- Ni$_{12}$Al$_2$BiSb in Fmm2: AM05 (remark: doubtful: it includes the strain energy of another functional's geometry) heat of formation -0.23 eV atom⁻¹
- yttrium monoaluminate (YAlO$_3$) in R$\bar{3}$c, (11$\bar{2}$0) slab, 5.3 Å film: DFT (PBEsol) E$_{vac}$ − E$_{VBM}$ 6.39 eV
- Pd$_6$AlBBi in P$\bar{6}$, neutral native B interstitial (B$_\text{i}$), 27-atom cell, from the pure elements: r2SCAN meta-GGA energy of formation 0.42 eV
- MgTaNbO$_6$(001) in P$\bar{4}$2$_1$m, 9.2 Å film: WC E$_{vac}$ − E$_{VBM}$ 7.46 eV
- ordered Ge$_2$Sn$_{0.5}$Si$_{0.5}$N$_4$ in R3m, neutral missing N atom (v$_\text{N}$) (next to 3 Ge and 1 Sn), 28-atom cell: DFT (PBEsol) mean outward relaxation of the nearest neighbours around the defect -0.030 angstrom, largest host-atom relaxation distance 0.244 angstrom
- Rb$_2$PdC$_2$(11$\bar{2}$0) in P$\bar{3}$m1, 8.0 Å film: r2SCAN meta-GGA E$_{vac}$ − E$_{VBM}$ 2.63 eV
- ordered Ge$_{1.5}$Si$_{1.5}$N$_4$ in R3, neutral missing Si atom (v$_\text{Si}$), 28-atom cell, from the pure elements: DFT (PBEsol) energy of formation 10.38 eV
- ordered In$_{0.5}$Ga$_{0.5}$S in R3m, 2D sheet, 2 layers: PBE+D3(BJ) electron effective mass 0.21 m_0
- B3 aluminium antimonide(110), 8.8 Å film: HSE06 hybrid DFT theoretical energy band gap 1.42 eV; vs measured: bulk AlSb (F-43m): band gap = 1.6 eV (300 K)
- ordered W$_{0.5}$Mo$_{0.5}$O$_3$ in Pmc2$_1$, 2D sheet, 2 layers: rVV10 energy of cleavage 0.47 J/m2
- Rb2MnS2 in Ibam, Ba substituting for Rb, 25% Ba: DFT (PBE) net spin magnetization integrated over the cell 9 Bohr magnetons, max. atomic spin moment m$_s$ 3.761 Bohr magnetons
- Laves phase KBi$_2$, substitutional Cs impurity at the K site (Cs$_\text{K}$), 1 in 8: optB86b-vdW (remark: doubtful: the k-mesh, or the interpolation on it, may be too coarse) density of electronic states g(E) within roughly 0.4 eV on either side of the Fermi level 0.288 states/eV per atom
- CaSnPb2 in P4/mmm, Sr substituting for Ca, 25% Sr: r2SCAN meta-GGA density of electronic states g(E) within roughly 0.4 eV on either side of the Fermi level 0.399 states/eV per atom
- ordered MgCl$_{1.5}$Br$_{0.5}$(11$\bar{2}$0) in P$\bar{6}$m2, 6.5 Å film: DFT (PBEsol) E$_{vac}$ − E$_{VBM}$ 6.68 eV
- Pt3Pd3Si2Ge in P-6: DFT (PBEsol) cell volume per atom 14.5 A^3/atom
- LiF in Fm-3m, neutral F vacancy, 32-atom cell: r2SCAN meta-GGA net spin magnetization integrated over the cell 1 Bohr magnetons, max. atomic spin moment m$_s$ 0.017 Bohr magnetons